At the HSE06 on r2SCAN geometries level, β-Ga$_{2}$O$_{3}$:Pb (C2/m) with [Pb] = 3.2×10²¹ cm⁻³ (8.33% of the Ga sites) (periodic array of neutral dopants, site beside 6 O, at the undoped r2SCAN lattice, site symmetry m, no spin-orbit coupling) (remark: not checked against measurements) shows a calculated mean energy of the majority-spin Pb s level in the gap (above the valence band edge) of 2.68 eV, a calculated bottom of the majority-spin Pb s level in the gap (above the valence band edge) of 2.44 eV, a calculated top of the majority-spin Pb s level in the gap (above the valence band edge) of 2.79 eV, a filling of the majority-spin Pb s level in the gap of 100 % and a share on Pb of the majority-spin Pb s level in the gap of 41 %.